Compound & Symmetry & System & Theory & Remark & Result \\
\hline
Bi$_{2}$InO$_{6}$ & P4$_{2}$/mnm & - & r²SCAN & - & least plasma energy over polarisations 2.17 eV; ratio of the second-greatest to the greatest of the three principal plasma energies 1; share of sunlight that a flat surface absorbs 77 %; transmittance of daylight through a film 10 nm thick 87 %; plasmonic quality −ε1/ε2 at 633 nm 0.00; reflectance at 633 nm 11 % \\
Hf$_{2}$TaRe$_{3}$ & R$\bar{3}$m & - & r²SCAN & - & density 17.10 g/cm³; energy above competing phases -1 meV/atom; cohesive energy 7.64 eV/atom; states at Fermi level 0.63 per eV per atom \\
ScMgAl$_{2}$ & P4$_{2}$/mmc & (113) face & r²SCAN+rVV10 & - & surface energy 1.54 J/m² \\
MgNbB$_{4}$ & Pmmm & (031) face & r²SCAN & - & work function 4.21 eV \\
Mo3C2 & Pmn21 & (110) surface & r²SCAN & - & surface energy 2.73 J/m² \\
NiSi$_{3}$P$_{4}$ & Pmn2$_{1}$ & - & r²SCAN & - & bulk modulus 116 GPa \\
Cs$_{2}$Na$_{3}$InO$_{4}$ & P2$_{1}$/c & - & r²SCAN & - & bulk modulus 41 GPa \\
CdRh2O4 & Fd-3m & - & r²SCAN & - & bulk modulus 189 GPa \\
Dy2Al2TeSe5 & Amm2 & - & r²SCAN+D4 & without LO-TO splitting & top optical phonon 359 cm⁻¹ \\
NiSi$_{4}$P$_{3}$ & R3m & spin-orbit: if heavy & r²SCAN with the coupling to phonons & - & Sommerfeld coefficient γ in r2SCAN, with any correction for spin-orbit coupling 4.23 mJ/(mol K²) \\
LiTi8C7O2 & P-3m1 & - & r²SCAN & - & shear modulus 148 GPa; Young's modulus 362 GPa \\
TiNbN$_{2}$ & P6$_{3}$/mmc & (10$\bar{1}$0) face & GGA-PBEsol & - & work function 3.54 eV \\
CaY$_{2}$S$_{3}$ & C2/m & - & r²SCAN & - & volume 21.6 Å³ per atom \\
LuSb3O6 & Pc & - & r²SCAN & - & energy of formation -1.90 eV per atom \\
TiTaO$_{4}$ & I$\bar{4}$m2 & (103) face & GGA-PBEsol & - & surface energy 1.00 J/m² \\
ordered In$_{0.25}$Ga$_{0.75}$S & Cmce & - & HSE & - & theoretical least direct gap 2.22 eV \\
BiAsO3 & P213 & - & HSE & - & volume 17.7 Å³ per atom \\
GdLuO3 & Pba2 & - & HSE & - & theoretical least direct gap 5.27 eV; theoretical band gap with spin-orbit coupling 5.16 eV \\
Mg$_{2}$Ni$_{3}$O$_{8}$ & C2/m & temperature: 300, mass of: Mg, mass: 55.0 & Boltzmann equation in r²SCAN+U, with Mg's mass set to 55 & - & mean lattice thermal conductivity at 300 K by the Boltzmann equation in r2SCAN+U, with one element's mass changed 19.05 W/(m K); lattice thermal conductivity in its best direction at 300 K by the Boltzmann equation in r2SCAN+U, with one element's mass changed 22.47 W/(m K); lattice thermal conductivity in its worst direction at 300 K by the Boltzmann equation in r2SCAN+U, with one element's mass changed 13.27 W/(m K); ratio of the best direction's lattice thermal conductivity to the worst's at 300 K by the Boltzmann equation in r2SCAN+U, with one element's mass changed 1.69; mean lattice thermal conductivity with one isotope of each element at 300 K by the Boltzmann equation in r2SCAN+U, with one element's mass changed 19.67 W/(m K); mean width of the phonons, as a share of their frequency, at 300 K by the Boltzmann equation in r2SCAN+U, with one element's mass changed 0.79 % \\
Mo$_{2}$CF$_{2}$ & P$\bar{3}$m1 & - & HSE & - & theoretical least direct gap 2.14 eV \\
Nb2ReRu & Fm-3m & - & r²SCAN & - & logarithmic mean energy of the phonons that couple 15.7 meV; London penetration depth without defects in r2SCAN 54 nm; coherence length without defects in r2SCAN 21 nm; spread of the superconducting gap over the Fermi surface in r2SCAN 40 %; product of λ and the phonons' mean square energy in r2SCAN 329 meV² \\
Ag3In2O4 & P-3m1 & - & r²SCAN & - & volume 15.2 Å³ per atom \\
Te7S2 & C2 & - & r²SCAN+rVV10 & - & lattice thermal conductivity along a at 300 K by the Boltzmann equation in r2SCAN 0.87 W/(m K); lattice thermal conductivity along b at 300 K by the Boltzmann equation in r2SCAN 1.05 W/(m K); lattice thermal conductivity along c at 300 K by the Boltzmann equation in r2SCAN 1.60 W/(m K); free path beyond which half of the heat is carried at 300 K by the Boltzmann equation in r2SCAN 20.1 nm; mean lattice thermal conductivity with one isotope of each element at 300 K by the Boltzmann equation in r2SCAN 1.18 W/(m K); share of the heat-carrying phonons' scattering that is by four-phonon collisions at 300 K by the Boltzmann equation in r2SCAN 7.9 % \\
Na$_{3}$C$_{6}$S & Immm & (001) face, another cut & GGA-PBEsol & - & surface energy 0.29 J/m² \\
ordered Sc$_{0.5}$Al$_{9.5}$N$_{9}$ & P3m1 & - & r²SCAN & - & net moment 0.00 μB per atom \\
Sb$_{4}$AsTe$_{4}$ & P$\bar{3}$m1 & - & vdW-DF-cx & - & energy of formation -0.02 eV per atom \\
ordered BaSn$_{2}$Te$_{2.5}$Se$_{0.5}$ & P$\bar{3}$m1 & carriers: both & PBEsol, with HSE06's band energies & - & size of the Seebeck coefficient with 10¹⁸ holes per cm³, by that model 320 μV/K; holes' density-of-states mass on HSE06's bands 0.26 mₑ; ambipolar mobility 205 cm²/(V s) \\
Mg15Al2N2 & P3m1 & wavelength: 800, thickness: 10 & r²SCAN, from the optical spectrum & - & plasma energy of the free electrons 4.39 eV \\
Ra$_{7}$Th(BO$_{3}$)$_{6}$ & R$\bar{3}$ & temperature: 300 & r²SCAN & - & lattice thermal conductivity in its best direction at 300 K by the Boltzmann equation in r2SCAN 0.77 W/(m K); mean lattice thermal conductivity with one isotope of each element at 300 K by the Boltzmann equation in r2SCAN 0.65 W/(m K); share of the heat-carrying phonons' scattering that is by four-phonon collisions at 300 K by the Boltzmann equation in r2SCAN 32.1 %; free path beyond which half of the heat is carried at 300 K by the Boltzmann equation in r2SCAN 4.9 nm; lattice thermal conductivity along a at 300 K by the Boltzmann equation in r2SCAN 0.59 W/(m K); lattice thermal conductivity along b at 300 K by the Boltzmann equation in r2SCAN 0.59 W/(m K) \\
TaV$_{2}$O$_{6}$N & Pa$\bar{3}$ & - & r²SCAN & - & volume 16.7 Å³ per atom \\
Li$_{2}$O & P4$_{2}$/mnm & element: O & harmonic phonons in HSE06 (as a correction to r²SCAN's) & - & root-mean-square displacement of O along one axis at 0 K by HSE06 0.059 Å; root-mean-square displacement of O along one axis at 298 K by HSE06 0.088 Å \\
Ba$_{2}$SbI & R$\bar{3}$m & - & r²SCAN+rVV10 & - & shear modulus 14 GPa; Young's modulus 34 GPa \\